Simulation summary

formula & space group & system & theory & remark & result \\
\hline
solid Mg(C2H12B2N)2(thf) (C2H12B2N has SMILES [BH3-][N+]([BH3-])(C)C) & - & molecular crystal, space group Cc, 2 formula units per primitive cell & PBE0-D4//rev-vdW-DF2 & the same calculation in rev-vdW-DF2 missed its lab check on differences between like compounds & subl. enthalpy (298 K) 99.1 kJ mol⁻¹ \\
m-zirconium dioxide & - & strontium-niobium pair (SrZr–NbZr), charge 0, spin 1/2, about C1 symmetry, nucleus: O with 1 O at 2.09 Å and 4 Zr at 2.21 to 2.48 Å, 2.09 Å from the atom with the most spin & PBEsol on HSE06 geometries & this charge is never the stable one & ¹⁷O A$_{iso}$ -57.2 MHz; electron–nuclear dipolar coupling constant T for ¹⁷O (A∥ = A$_{iso}$ + 2T) -64.2 MHz; nuclear quadrupole coupling constant of ¹⁷O -5.88 MHz; Voronoi spin population of the atom 0.410 electrons \\
Sb_5/RuAl(110) (clean surface) & - & unreacted with the surface & PBEsol & the same calculation in r2SCAN+rVV10 missed its lab check & energy of the non-flat (heaped or upright) geometry referenced to the flat-lying geometry 1.71 eV \\
amorphous In-Ga oxide (In:Ga = 1:5) & - & Ga atom (with a share of the trapped electrons; neighbours O at 1.87, 1.91 and 1.91 Å; nearest metal In at 2.63 Å; 4.28 Å from the defect) at interstitial H (charge -1; as a hydroxyl; nearest metals Ga at 2.4 Å, In at 2.6 Å, Ga at 2.6 Å, Ga at 2.9 Å and In at 3.2 Å) & r2SCAN & not checked against measurements; a learned potential made the glass; metals trap two of the electrons, and in HSE06 such forms are almost never as stable as charge +1; includes a lasting rearrangement of the glass; without the cell's charged background, about 0.2 eV higher per unit of positive charge; with the core hole its sign may differ & Ga 1s binding energy shift without final-state effects, relative to the Ga average in the defect-free film -0.08 eV; initial-state Ga 1s core-level binding energy shift relative to the same atom in the defect-free structure -0.18 eV \\
near-interface O interstitial in the o-HfO$_{2}$(100)/a-SiO$_{2}$ stack & - & 5.6 Å into the orthorhombic HfO2 from interface 2, bonded to 3 Hf + 1 O at charge 0, bonded to 3 Hf at charge -2 & r2SCAN & one site in one model; shallow levels aren't counted & favored charge state at E$_{F}$ = E$_{V}$ of orthorhombic HfO$_{2}$ 0.00 e; stable charge q for E$_{F}$ at the CBM of orthorhombic HfO$_{2}$ -2 e \\
amorphous indium zinc oxide with an atomic In:Zn ratio of 1:5 & - & O atom (bonded to 4 Zn; 3.38 Å from the defect) at interstitial H (charge -1; as H on metal; nearest metals Zn at 1.6 Å, Zn at 1.7 Å, Zn at 2.9 Å, Zn at 3.2 Å and Zn at 3.2 Å) & LAK on r2SCAN geometries & such values missed their lab check; a learned potential made the glass; usually not the lowest form at this charge; includes a lasting rearrangement of the glass & ¹⁷O quadrupole coupling C_Q (eQV_zz/h) 1.35 MHz \\
RuO$_{4}$ adsorbed at the bare (001) face of monoclinic HfO$_{2}$ & - & coverage 0.95 per nm², intact & RPBE-D3//r2SCAN+rVV10 & not checked against measurements; the surface is metastable, as it has a lower form; a bond of the surface opens & adsorption energy (negative if bound) -1.23 eV \\
V_Ge near the interface of SiO$_{2}$ on a strain-relaxed Si$_{0.25}$Ge$_{0.75}$(001) substrate & - & 6.1 Å into the Si0.25Ge0.75 from interface 2, at a site bonded to 3 Ge + 1 Si & HISS & one site in one model; shallow levels aren't counted; a nearby site is lower; a lower state of another sort isn't counted & stable charge state q at E$_{F}$ = E$_{V}$ (Si$_{0.25}$Ge$_{0.75}$) 1 e; charge state with the lowest formation energy for E$_{F}$ at the CBM of Si$_{0.25}$Ge$_{0.75}$ -2 e \\
amorphous indium gallium oxide with an atomic In:Ga ratio of 1:2 & - & In atom (bonded to 6 O; 3.47 Å from the defect) at an O vacancy holding one H (charge -1; as H on metal; the missing O was bonded to 1 In and 3 Ga; nearest metals Ga at 1.4 Å, Ga at 2.0 Å, Ga at 2.3 Å, In at 3.1 Å and Ga at 3.3 Å) & HSE06 on r2SCAN geometries & such values missed their lab check, which had only other elements; a learned potential made the glass; metals trap two of the electrons, and in HSE06 such forms are almost never as stable as charge +1 & QCC C_Q for In-115 -224 MHz \\
diffusion of the pair of substitutional Zn and a vacancy on Al sites along the Σ5 (210)[001] symmetric tilt grain boundary in L12 Al3Sc & - & - & r2SCAN & not checked against measurements & segregation energy of the defect from the Al$_{3}$Sc lattice interior (negative = trapped at the boundary) -1.18 eV \\
hexagonal palladium silicide (Pd$_{2}$Si) & P$\bar{6}$2m & molybdenum dopant on a palladium site (MoPd), the lowest of the inequivalent sites & r2SCAN & not checked against measurements & heat of solution of molybdenum (references: bulk Mo and bulk Pd) 1.74 eV \\
near-interface hydrogen interstitial in SiO$_{2}$/4H-SiC(11$\bar{2}$0) & - & 2.2 Å into the amorphous SiO2 from interface 1, bonded to 1 O at charge +1, bonded to 1 O at charge -1, Fermi level at the VBM of 4H-SiC, against H2 molecules & HISS & one site in one model; includes a wider rearrangement of the stack; the defect moves or rebonds away from this site; its depth differs with its charge; not checked against measurements & formation energy of the defect with charge q = +1 -4.54 eV \\
the reaction SiN(CH3)2* + H* → HN(CH3)2* + Si* on Si-terminated ZrSi2(021) (axes c < a < b) & - & - & RPBE//rev-vdW-DF2 & not checked against measurements & reaction energy for separately adsorbed reactants and products 0.79 eV \\
(0001)-oriented β-Si$_{3}$N$_{4}$ with 6.0 OH and 6.0 NH surface species per nm² & - & band of the antisymmetric Si-N stretch of NH bonded to two Si (mixed with the Si-O stretch of OH bonded to Si; bend of OH bonded to Si; 11 modes per cell), 1.5 nm² cell & r2SCAN+rVV10 & not checked against measurements & IR intensity per cell with the field normal to the surface 62 km/mol \\
GaN in the NaCl (B1) structure containing 25% calcium and 25% germanium on the metal sites & - & stress-free, one quasi-random Ga24Ca12Ge12N48 cell & r2SCAN+rVV10 & - & effective coordination number of N 3.8; mean N bond length 2.039 angstrom \\
gaseous ZrCpF & - & name: (cyclopentadienyl)fluorozirconium & G0W0@ωB97X-D3(BJ)//ωB97X-D3(BJ) & not checked against measurements & ionization energy of occupied level 7, counted from the highest, degenerate levels grouped 14.1 eV; ionization energy of occupied level 8, counted from the highest, degenerate levels grouped 14.2 eV; ionization energy of occupied level 9, counted from the highest, degenerate levels grouped 18.0 eV; ionization energy of occupied level 10, counted from the highest, degenerate levels grouped 18.4 eV; ionization energy of occupied level 11, counted from the highest, degenerate levels grouped 22.9 eV; ionization energy of occupied level 12, counted from the highest, degenerate levels grouped 27.2 eV \\
SiO2 & P41212 & α-cristobalite structure, in tension along [100], other stresses relaxed & r2SCAN & - & lateral strain normal to both the tensile axis and [010] at 38.8% elongation -20.0 %; lateral strain normal to both the tensile axis and [010] at 39.4% elongation -19.8 %; lateral strain normal to both the tensile axis and [010] at 40% elongation -19.6 %; lateral strain normal to both the tensile axis and [010] at 40.6% elongation -19.2 %; lateral strain normal to both the tensile axis and [010] at 41.2% elongation -18.9 %; lateral strain normal to both the tensile axis and [010] at 42.5% elongation -18.2 % \\
gas-phase reaction SbH2Et → SbH3 + C2H4 & - & - & r2SCAN-D4//PBE0-D3(BJ) & not checked against measurements & enthalpy of activation at 298 K (one step) 221.1 kJ mol⁻¹ \\
gaseous Hf(OMe)3 & - & name: trimethoxohafnium & binary-encounter-Bethe (BEB) theory on G0W0 levels//ωB97X-D3(BJ) & not checked against measurements & electron-impact total ionization cross section (TICS) at 50 eV 18.7 Å²; electron-impact total ionization cross section (TICS) at 70 eV 20.0 Å²; electron-impact total ionization cross section (TICS) at 100 eV 19.6 Å²; electron-impact total ionization cross section (TICS) at 200 eV 15.9 Å²; electron-impact total ionization cross section (TICS) at 500 eV 9.51 Å²; electron-impact total ionization cross section (TICS) at 1000 eV 5.81 Å² \\
reaction 7 Al(CH3CH(CH2)CH3)3(g) + 2 Ni(CH2CHCH2)Cp(g) → Ni2Al3(s) + 2 Al(CH3CH(CH2)CH3)2(CH2CHCH2)(g) + 2 AlCp(g) + 17 CH3C(CH2)CH3(g) + 17/2 H2(g) & - & - & r2SCAN+rVV10//rev-vdW-DF2 & this method missed its lab check, putting depositions too far uphill & E$_{elec}$(products) − E$_{elec}$(reactants) 10.96 eV; free energy change of the reaction at 200 °C, 1 bar of each gas -5.84 eV; free energy change of the reaction at 300 °C, 1 bar of each gas -8.83 eV; free energy change of the reaction at 400 °C, 1 bar of each gas -11.82 eV \\
gas-phase abstraction Rh(C2H4)2(acac) + F → Rh(CH3C(O)CHC(CH2)O)(C2H4)2 + HF & - & acac: acetylacetonate & ωB97M-V//ωB97X-D3(BJ) & this method missed its lab check on transition metals' reaction enthalpies & ΔH$_{rxn}$ at 298 K -164.8 kJ mol⁻¹; ΔG$_{rxn}$ (100 °C, 1 bar) -171.5 kJ mol⁻¹; ΔG$_{rxn}$ (200 °C, 1 bar) -173.8 kJ mol⁻¹; ΔG$_{rxn}$ (300 °C, 1 bar) -176.2 kJ mol⁻¹; ΔG$_{rxn}$ (400 °C, 1 bar) -178.7 kJ mol⁻¹ \\
amorphous In-Ga oxide (In:Ga = 2:1) & - & O atom (of a hydroxyl; neighbours In at 2.26 Å (which has 6 O), In at 2.32 Å (6 O); H at 0.973 Å; 0.97 Å from the defect) at interstitial H (charge +1; as a hydroxyl; nearest metals In at 2.5 Å, Ga at 2.6 Å, In at 2.6 Å, Ga at 2.8 Å and In at 2.8 Å), 1 eV broadening, energy scale calibrated to ZnO's measured peak & r2SCAN with a full core hole & not checked against measurements; a learned potential made the glass & σ$_{peak}$ (O K-edge absorption, 1st of 2 peaks) 1.27 Mb; O K-edge XAS peak cross-section (peak 2 of 2) 0.94 Mb \\
interstitial H near the a-HfO$_{2}$/a-In$_{2}$O$_{3}$ interface & - & 3.2 Å into the amorphous In2O3 from interface 1, bonded to 1 O at charge +1, bonded to 1 In at charge -1 & HSE06 & one site in one model; includes a wider rearrangement of the stack; not converged with the cell's size; this method missed its lab check & Hubbard U of the defect level, U_eff, with q = 0 as the middle charge state -6.04 eV \\
gallium(III) phosphide (GaP) & - & beryllium diffusing interstitially, path: the lowest for long-range travel, charge +2 & r2SCAN & not checked against measurements & minimum eigenvalue of ΔP$_{ij}$ = P$_{ij}$(saddle) − ⟨P$_{ij}$(ground state)⟩, averaged over orientations, P being the elastic dipole tensor (positive for expansion) -2.3 eV; intermediate principal component of the activation elastic dipole, saddle point minus orientation-averaged ground state (positive if it expands the crystal) -2.2 eV; highest principal value of the activation elastic dipole tensor (saddle point minus orientation-averaged ground state, positive for expansion) 2.9 eV \\